DFT results

With r2SCAN, we obtain for Ag at the Cd position complexed with Cl at the Te position (Ag_Cd–Cl_Te) in zinc-blende cadmium(II) telluride (charge 0, atom: Ag with 3 Te at 2.71 Å, part of the defect) a ground-state q_Bader(Ag) of 0.14 e.

Calculations on cleavage fracture on a (0001) plane decorated with Ag_Ru substitutional defects in elemental ruthenium in P6_3/mmc, No. 194 (Γ_Ag = 3.95 nm⁻² (1 per 4 primitive 2D cells), cell charge q = 0, cleavage between atomic planes spaced by 2.13 Å, pre-cleavage state with Ag in the host) with r2SCAN yield an Ag Bader charge of -0.10 e, a shortest Ag-Ru interatomic distance of 2.704 Å and an expansion perpendicular to the sheet of 0.04 Å.

Calculations on Ag diffusion by exchange with a vacancy in molybdenum monocarbide in P-6m2, No. 187 (substituting for Mo, as a complex with a vacant Mo site) with r2SCAN yield a QB(Ag, TS) from Bader charge analysis of 0.26 e, a local magnetic moment on Ag in the transition state of 0 μ_B, a relaxation volume at the saddle point of 1.9 Å^3, a minimum Ag-C distance at the transition state of 2.17 Å and a minimum Ag-Mo distance at the transition state of 2.54 Å.